crystal & case & method & remark & mean displacement of the anion sublattice relative to the cation sublattice [Å] & Z* of an anion averaged over its travel [e] \\
\hline
polar Pca2₁ phase of HfO₂ with 6.25 cat.% Co and compensating vacancies on 3.12% of O sites & unstressed, one Hf₃₀Co₂O₆₂ SQS, uniform polarization inversion, polar → tetragonal → reversed polar & r2SCAN+rVV10 & - & 0.509 & -1.94 \\
polar Pca2₁ phase of ZrO₂ with 6.25 cat.% Sc and compensating vacancies on 1.56% of O sites & (001) film with ε_xx = ε_yy = -3% in the film plane, one Zr₃₀Sc₂O₆₃ SQS supercell, homogeneous reversal via space group Pbcm, O atoms traversing the cation planes & r2SCAN+rVV10 & - & 0.692 & -1.92 \\
Pca2₁ Hf₀.₅Zr₀.₅O₂ with 6.25% Ge on the cation sites & (001) film with ε_xx = ε_yy = -2% in the film plane, one Hf₁₅Zr₁₅Ge₂O₆₄ SQS supercell, homogeneous reversal via space group Pbcm, O atoms traversing the cation planes & r2SCAN+rVV10 & - & 0.752 & -2.00 \\
polar Pca2₁ phase of Hf₀.₅Zr₀.₅O₂ with 6.25 cat.% Y and compensating vacancies on 1.56% of O sites & (001) thin film, in-plane biaxial strain +2%, one Hf₁₅Zr₁₅Y₂O₆₃ quasirandom supercell, homogeneous ferroelectric switching with the path passing through the tetragonal polymorph & r2SCAN+rVV10 & the tetragonal structure is no minimum here, so the path may pass by others & 0.493 & -1.87 \\
polar Pca2₁ phase of HfO₂ with 6.25 cat.% Sr and compensating vacancies on 3.12% of O sites & unstressed, one Hf₃₀Sr₂O₆₂ SQS, uniform polarization inversion, SA-type oxygen displacement across the cation planes, Pbcm structure on the path & r2SCAN+rVV10 & - & 0.674 & -2.03 \\
Gd/Nb co-substituted Pca2₁ Hf₀.₅Zr₀.₅O₂ (Gd on 12.5% of cation sites, Nb on 12.5% of cation sites) & σ = 0, one Hf₁₂Zr₁₂Gd₄Nb₄O₆₄ SQS supercell, coherent polarization reversal with polar/spacer layer exchange & r2SCAN+rVV10 & - & 0.565 & -1.97 \\
Yb-doped wurtzite GaN with Yb on 33.3% of cation sites & zero stress, single Ga₃₂Yb₁₆N₄₈ SQS, homogeneous polarization switching via the nonpolar h-BN-like phase & r2SCAN+rVV10 & - & 1.171 & -3.02 \\
In/Ta co-substituted Pca2₁ ZrO₂ (In on 12.5% of cation sites, Ta on 12.5% of cation sites) & unstressed, one Zr₂₄In₄Ta₄O₆₄ SQS, uniform polarization inversion, polar → tetragonal → reversed polar & r2SCAN+rVV10 & - & 0.564 & -1.97 \\
polar orthorhombic (Pca21) Hf0.5Zr0.5O2 with Al on 6.25% of the cation sites, Sc on 6.25% of the cation sites and compensating vacancies on 3.12% of the O sites & stress-free, one quasi-random Hf14Zr14Al2Sc2O62 cell, uniform polarization reversal with oxygen crossing the cation planes, through Pbcm & r2SCAN+rVV10 & a more distorted form of the stress-free polar phase is lower & 0.776 & -2.03 \\
polar o-phase (Pca21) HfO₂ containing uncompensated O vacancies at a site concentration of 1.56% & Hf₃₂O₆₃ cell, zero applied stress, homogeneous P reversal with polar → spacer and spacer → polar layer transformation & r2SCAN+rVV10 & - & 0.577 & -1.98 \\
Pca2₁ HfO₂ with 6.25% Ti on the cation sites & (001) thin film, in-plane biaxial strain -3%, one Hf₃₀Ti₂O₆₄ quasirandom supercell, homogeneous ferroelectric switching with the path passing through the tetragonal polymorph & r2SCAN+rVV10 & the tetragonal structure is no minimum here, so the path may pass by others & 0.623 & -2.06 \\
polar Pca2₁ phase of Hf₀.₅Zr₀.₅O₂ with 6.25 cat.% Gd and compensating vacancies on 1.56% of O sites & (001) film with ε_xx = ε_yy = -3% in the film plane, one Hf₁₅Zr₁₅Gd₂O₆₃ SQS supercell, homogeneous reversal via space group Pbcm, O atoms traversing the cation planes & r2SCAN+rVV10 & - & 0.687 & -1.94 \\
Li and B co-doped wurtzite ZnO (16.7% and 16.7% of cation sites, respectively) & zero stress, single Zn₃₂Li₈B₈O₄₈ SQS, homogeneous polarization switching via the nonpolar h-BN-like phase & r2SCAN+rVV10 & - & 1.190 & -2.00 \\
Gd,Sc-codoped polar orthorhombic (Pca2_1) HfO₂ with Gd on 6.25% and Sc on 6.25% of the cation sites and compensating vacancies on 3.12% of the O sites & σ = 0, one Hf₂₈Gd₂Sc₂O₆₂ SQS supercell, coherent polarization reversal with polar/spacer layer exchange & r2SCAN+rVV10 & - & 0.501 & -1.95 \\
Pca2₁ ZrO₂ with 6.25% Si on the cation sites & (001) thin film, in-plane biaxial strain -2%, one Zr₃₀Si₂O₆₄ quasirandom supercell, homogeneous ferroelectric switching with the path passing through the tetragonal polymorph & r2SCAN+rVV10 & - & 0.516 & -2.01 \\
polar Pca2₁ phase of ZrO₂ with 6.25 cat.% Y and compensating vacancies on 1.56% of O sites & (111) thin film, in-plane biaxial strain -3%, one Zr₃₀Y₂O₆₃ quasirandom supercell, homogeneous ferroelectric switching with the path passing through the tetragonal polymorph & r2SCAN+rVV10 & - & 0.527 & -1.98 \\